crystal & space group & method & g(EF) [per eV per atom] \\
\hline
rhombohedral CsTa₄S₈ & No. 166 & r²SCAN+rVV10 & 0.58 \\
hexagonal TaCrGaC & No. 186 & r2SCAN & 0.33 \\
tetragonal Sc₂RhAl₈ & No. 123 & r2SCAN & 0.29 \\
orthorhombic TmAu & No. 63 & r2SCAN & 0.67 \\